At the optB88-vdW level, a beta-PtAl(110) slab (6.6 Å slab) (remark: doubtful: it includes the strain energy of another functional's geometry) shows a surface energy of 1.11 J/m2. At the DFT-PBE level, an Ag2Tl2AsCl(100) slab (Pmn2_1) (4.6 Å slab) shows a surface energy of 0.14 J/m2. According to DFT (r2SCAN), the (001) surface of WMo (Imma) (4.4 Å film) has a surface energy of 3.08 J/m2. According to MACE-MPA-0 (machine-learned potential), the (010) surface of HfTi3N4 (C2/m) (6.1 Å film) has a surface energy of 2.56 J/m2. At the DFT (r2SCAN) level, an Al5P4As(100) slab (Imm2) (7.8 Å slab) shows a surface energy of 0.99 J/m2. According to DFT-PBEsol, an orthorhombic dicadmium stannate(010) slab (10.0 Å slab) has a surface energy of 0.93 J/m2. According to MACE-MPA-0 (machine-learned potential), a Mg2CdZnO4(110) slab (P4mm) (6.6 Å slab) has a surface energy of 0.59 J/m2. At the DFT-PBE level, a Ga2AlP2As(010) slab (Imm2) (5.9 Å slab) (remark: doubtful: it includes the strain energy of another functional's geometry) shows a surface energy of 0.79 J/m2. At the EAM (force field) level, the (001) surface of Ti2Ag (I4/mmm) (17.9 Å film) shows a surface energy of 1.65 J/m2. At the DFT-PBEsol level, an elemental manganese(111) slab (Fm-3m) (14.0 Å slab) (remark: doubtful) shows a surface energy of 2.91 J/m2. According to DFT (LDA), a RuIrO4(100) slab (P-42_1m) (4.5 Å slab) has a surface energy of 2.48 J/m2. At the DFT-PBE level, a Cd2SeTe(11-20) slab (R3m) (11.1 Å slab) (remark: doubtful: it includes the strain energy of another functional's geometry) shows a surface energy of 0.20 J/m2. At the SevenNet-l3i5 (machine-learned potential) level, a hexagonal nickel monotelluride(11-20) slab (4.0 Å slab) shows a surface energy of 0.30 J/m2. At the DFT (r2SCAN) level, a GeSnO4(001) slab (P2_1/c) (10.3 Å slab) shows a surface energy of 1.60 J/m2. At the MEAM (force field) level, the (11-20) surface of NiFe (P-6m2) (3.7 Å film) shows a surface energy of 2.16 J/m2. According to PW91, a w-boron nitride(10-10) slab (4.4 Å slab) (remark: doubtful: it includes the strain energy of another functional's geometry) has a surface energy of 0.22 J/m2.